Simulation summary

Calculations on a (110)-oriented bcc Mo surface annealed after dosing with 3.6 Cl atoms per nm² at random positions (mean value from 2 model surfaces, 112 Å² per periodic surface cell) with r2SCAN meta-GGA yield a mean Mo-Cl bond length between added atoms and the substrate of 2.56 Å.